DFT results

| Formula | Space group | System | Method | Remark | ²⁹Si isotropic hf coupling (A$_{xx}$ + A$_{yy}$ + A$_{zz}$)/3 [MHz] | Silicon-29 dipolar hyperfine coupling constant (A∥ − A$_{iso}$)/2 [MHz] |
|---|---|---|---|---|---|---|
| diamond cubic Si | Fd$\bar{3}$m | substitutional Cr atom (Cr$_{\mathrm{Si}}$), charge -1, spin 3/2, about C3v symmetry, nucleus: Si with 4 Si at 2.36 Å, 3.84 Å from the atom with the most spin, mean of 6 alike | DD-PBE0 on HSE06 geometries | the isotropic part lacks core polarization | -6.03 | -0.10 |
| α-quartz SiO$_{2}$ | P3$_{2}$21 | O vacancy defect (Vac$_{\mathrm{O}}$), charge -1, spin 1/2, about C1 symmetry, nucleus: Si with 3 O at 1.66 to 1.70 Å and 1 Si at 2.43 Å, 2.43 Å from the atom with the most spin | HSE | a lower, rearranged state exists; the isotropic part lacks core polarization | -603 | -26.4 |
| beta-Si$_{3}$N$_{4}$ | P6$_{3}$/m | defect pair of interstitial O and a C substitutional on N (O$_{\mathrm{i}}$–C$_{\mathrm{N}}$), charge +2, spin 1/2, on the N site with 3 Si at a mean 1.73 Å, about C1 symmetry, nucleus: Si with 4 N at 1.71 to 1.94 Å, 2.79 Å from the atom with the most spin | PBEsol on HSE06 geometries | the isotropic part lacks core polarization | -62.2 | -4.60 |
| 4H-SiC | P6$_{3}$mc | defect pair of a C vacancy defect and an Al substitutional on Si (Vac$_{\mathrm{C}}$–Al$_{\mathrm{Si}}$), 4H polytype, charge 0, spin 1/2, on the hexagonal site of C and the quasi-cubic site of Si, about Cs symmetry, nucleus: Si with 4 C at 1.88 Å, 3.01 Å from the atom with the most spin | r2SCAN on HSE06 geometries | the isotropic part lacks core polarization | -29.3 | -2.78 |
| sinoite (Si$_{2}$N$_{2}$O) | - | defect pair of a N vacancy defect and antisite O on the N sublattice (Vac$_{\mathrm{N}}$–O$_{\mathrm{N}}$), charge +1, spin 1/2, about C1 symmetry, nucleus: Si with 1 O at 1.63 Å and 1 N at 1.74 Å, 2.56 Å from the atom with the most spin | PBEsol on HSE06 geometries | this charge is never the stable one; the isotropic part lacks core polarization | 4.15 | -25.8 |